crystal, method, activation barrier from the separately adsorbed reactants [eV]
the reaction Zn(C2H5)* + H* → Zn* + C2H6* on Ru(0001), RPBE//rev-vdW-DF2, 1.58